formula	symmetry	case	method	result	experimental value
NbRu2	Fd-3m	-	PET-MAD-S 1.6 (machine-learned potential)	heat of formation -0.06 eV atom⁻¹	-
ilmenite CoTiO3	-	(10-10) in-plane biaxial strain of +3%	PBE	computed band gap Eg 0.00 eV	unstrained CoTiO3 (R-3): band gap 2.28 eV
HfSn3S8	#166	ε_biax = +1.5% in the (0001) plane, all other strains zero	PBEsol	hole effective mass (harmonic mean over directions) 1.067 mₑ; total energy per atom referenced to zero strain 2.720 meV per atom; mean biaxial stress (tension positive) 1.427 GPa	-
CoNi3	#166	-	PET-OMat-S (machine-learned potential)	arithmetic mean of the Voigt and Reuss shear moduli 97.13 GPa; E_Hill 250.4 GPa; elastic stiffness c11 357.7 GPa; elastic stiffness c12 133.5 GPa; elastic stiffness c13 103.9 GPa; elastic stiffness c33 379.6 GPa	-